{"formula": "bare Ru(0001)", "case": "reaction SiH2(NEt2)2 → SiH(NEt2)2* + H* (SiH2(NEt2)2 = bis(diethylamino)silane), 1.57 nm² cell, gas at 10 Pa", "xc": "transition-state theory on r2SCAN+rVV10", "remark": "this method missed its lab check on sticking probabilities; an upper limit; no saddle was found", "log10 of the net turnover frequency in s⁻¹ at 150 °C, neglecting competing reactions": 4.3, "log10 of the net turnover frequency in s⁻¹ at 250 °C, neglecting competing reactions": 4.2, "log10 of the net turnover frequency in s⁻¹ at 350 °C, neglecting competing reactions": 4.2, "log10 of the net turnover frequency in s⁻¹ at 450 °C, neglecting competing reactions": 4.2}
{"formula": "β-Si3N4(0001) with 6.0 OH/nm² and 6.0 NH/nm²", "case": "reaction O-H* + HfCl4 → O-HfCl3* + HCl at a full inhibitor layer of bis(dimethylamino)dimethylsilane (bound by SiMe2(NMe2)2 + H* → SiC4H12N* + C2H7N; 2.0 per nm²), supercell area 1.50 nm², p_gas = 10 Pa", "xc": "transition-state theory on HSE06-D3(BJ)//r2SCAN+rVV10", "remark": "not checked against measurements; the slab has a lower form; with estimated vibrations", "log10 of the net turnover frequency in s⁻¹ at 150 °C, neglecting competing reactions": -6.8, "log10 of the net turnover frequency in s⁻¹ at 250 °C, neglecting competing reactions": -5.7, "log10 of the net turnover frequency in s⁻¹ at 350 °C, neglecting competing reactions": -5.0}
{"formula": "non-crystalline SiO2 with 4.1 surface OH groups per square nanometer", "case": "reaction O-H* + Ru(EtCp)2 → O-Ru(EtCp)* + EtCpH (Ru(EtCp)2 = bis(ethylcyclopentadienyl)ruthenium) at a full inhibitor layer of bis(dimethylamino)dimethylsilane (bound by SiMe2(NMe2)2 + H* → SiC4H12N* + C2H7N; 2.1 per nm²), less one molecule per cell,, supercell area 1.45 nm², p_gas = 10 Pa", "xc": "transition-state theory on ωB97M-V//r2SCAN+rVV10", "remark": "not checked against measurements; one patch of a glass that a learned potential made; the reference layer relaxed to a lower form; the slab has a lower form; with estimated vibrations", "log10 of the net turnover frequency in s⁻¹ at 150 °C, neglecting competing reactions": -23.3, "log10 of the net turnover frequency in s⁻¹ at 250 °C, neglecting competing reactions": -18.6, "log10 of the net turnover frequency in s⁻¹ at 350 °C, neglecting competing reactions": -15.4}
{"formula": "non-crystalline HfO2 with 6.7 surface OH groups per square nanometer", "case": "reaction O-H* + Hf(MeCp)2Me2 → O-Hf(MeCp)Me2* + MeCpH (Hf(MeCp)2Me2 = dimethylbis(methylcyclopentadienyl)hafnium) at a full inhibitor layer of acetic acid (bound by AcOH + OH* → C2H3O2* + H2O; 6.7 per nm²), less one molecule per cell,, supercell area 1.19 nm², p_gas = 10 Pa", "xc": "transition-state theory on r2SCAN+rVV10", "remark": "not checked against measurements; a higher saddle may lie on the way; a surface atom is drawn up, over an unknown barrier; from a constrained structure, not a true saddle; one patch of a glass that a learned potential made; the true top may be higher; with estimated vibrations", "log10 of the net turnover frequency in s⁻¹ at 150 °C, neglecting competing reactions": -21.4, "log10 of the net turnover frequency in s⁻¹ at 250 °C, neglecting competing reactions": -17.9, "log10 of the net turnover frequency in s⁻¹ at 350 °C, neglecting competing reactions": -15.4}
{"formula": "bare W(110) surface", "case": "reaction AlMe2(OiPr) → AlC4H10O* + CH3* (AlMe2(OiPr) = isopropoxodimethylaluminium) at a full inhibitor layer of acetylacetone (enol) (bound by Hacac → C5H7O2* + ½ H2; 2.7 per nm²), supercell area 1.48 nm², p_gas = 10 Pa", "xc": "transition-state theory on rev-vdW-DF2//r2SCAN+rVV10", "remark": "not checked against measurements; from a constrained structure, not a true saddle; the product can fall back, so it assumes a further step that takes 1 s; with estimated vibrations", "log10 of the net turnover frequency in s⁻¹ at 150 °C, neglecting competing reactions": -19.8, "log10 of the net turnover frequency in s⁻¹ at 250 °C, neglecting competing reactions": -16.7, "log10 of the net turnover frequency in s⁻¹ at 350 °C, neglecting competing reactions": -16.0}
{"formula": "pristine (100) surface of TiN", "case": "reaction [C2H2N3]* + MoCl5 → Cl* + [C2H2N3]MoCl4* at a full inhibitor layer of 1,2,4-triazole (bound by triazole → C2H2N3* + ½ H2; 5.6 per nm²), supercell area 1.78 nm², p_gas = 10 Pa", "xc": "transition-state theory on rev-vdW-DF2//r2SCAN+rVV10", "remark": "not checked against measurements; from a constrained structure, not a true saddle; its electronic state is in doubt; the final products' energy is unknown; with estimated vibrations", "log10 of the net turnover frequency in s⁻¹ at 250 °C, neglecting competing reactions": -39.2, "log10 of the net turnover frequency in s⁻¹ at 400 °C, neglecting competing reactions": -31.0, "log10 of the net turnover frequency in s⁻¹ at 550 °C, neglecting competing reactions": -25.7}
{"formula": "bare Cu(111) surface", "case": "reaction CH3O3S* → CH3O2S* + O* at a full inhibitor layer of methanesulfonic acid (bound by MeSO3H → CH3SO3* + ½ H2; 5.4 per nm²), 1.48 nm² supercell", "xc": "transition-state theory on r2SCAN+rVV10", "remark": "this method missed its lab check on layers' densities and losses; faster ways of decomposing weren't searched; other bonds change too; the initial surface has a lower form; the product can fall back, so it assumes a further step that takes 1 s; the products may lie far above their lowest places", "log10 of the net turnover frequency in s⁻¹ at 150 °C, neglecting competing reactions": -8.3, "log10 of the net turnover frequency in s⁻¹ at 250 °C, neglecting competing reactions": -6.7, "log10 of the net turnover frequency in s⁻¹ at 350 °C, neglecting competing reactions": -5.7, "log10 of the net turnover frequency in s⁻¹ at 450 °C, neglecting competing reactions": -4.9}
{"formula": "non-crystalline Al2O3 with 7.2 surface OH groups per square nanometer", "case": "reaction [C5H7O2]* + Mo(cht)(CO)3 → [C5H7O2]Mo(cht)(CO)2* + CO (Mo(cht)(CO)3 = tricarbonyl(cycloheptatriene)molybdenum) at a full inhibitor layer of acetylacetone (enol) (bound by Hacac + OH* → C5H7O2* + H2O; 3.6 per nm²), supercell area 1.11 nm², p_gas = 10 Pa", "xc": "transition-state theory on rev-vdW-DF2//r2SCAN+rVV10", "remark": "not checked against measurements; an unconfirmed saddle; one patch of a glass that a learned potential made; the separated products may be too high; the slab has a lower form; with estimated vibrations", "log10 of the net turnover frequency in s⁻¹ at 150 °C, neglecting competing reactions": -17.0, "log10 of the net turnover frequency in s⁻¹ at 250 °C, neglecting competing reactions": -13.8, "log10 of the net turnover frequency in s⁻¹ at 350 °C, neglecting competing reactions": -11.8}